| Crystal | Space group | System | Theory | Remark | Energy difference ΔE relative to the ferromagnetically initialised solution [meV per Cr atom] |
|---|---|---|---|---|---|
| CrSBr | Pmmn | no spin | DFT-PBEsol | doubtful: it includes the strain energy of another functional's geometry | 846.7 |
| spinel CdCr₂O₄ | - | ISPIN = 1 | PBE+U | doubtful: it includes the strain energy of another functional's geometry | 3367 |
| CuAl2-type CrSb2 | I4/mcm | no spin | DFT (LDA) | doubtful: it includes the strain energy of another functional's geometry | 93.01 |
| InCrO3 | Pna21 | spins alternating (001) planes | PBE+U | doubtful: it includes the strain energy of another functional's geometry | 6.28 |
| O3-KCrS₂ | - | ISPIN = 1 | DFT (r2SCAN) | - | 2275 |
| CaCr₄S₈ | R3̄m | ISPIN = 1 | DFT-PBEsol | - | 378.3 |
| TaCr₄C₅ | R3̄m | ISPIN = 1 | LAK | doubtful: it includes the strain energy of another functional's geometry | 555.3 |
| CrTaTe₄ | P2/m | ISPIN = 1 | r2SCAN+rVV10 | doubtful: it includes the strain energy of another functional's geometry | 1449 |
| NiAs-type CrSb | - | ISPIN = 1 | DFT-PBEsol | doubtful | 268.9 |
| CdCr₂S₄ thiospinel | - | alternating spin-up and spin-down (001) planes | LAK | doubtful: it includes the strain energy of another functional's geometry | 54.26 |
| CrNbO₄ | Cmmm | alternating spin-up and spin-down (110) planes | PBEsol+U | doubtful: it includes the strain energy of another functional's geometry | -10.92 |
| ZnCr₂O₂Se₂ | Cm | ISPIN = 1 | PBEsol+U | doubtful: it includes the strain energy of another functional's geometry | 1816 |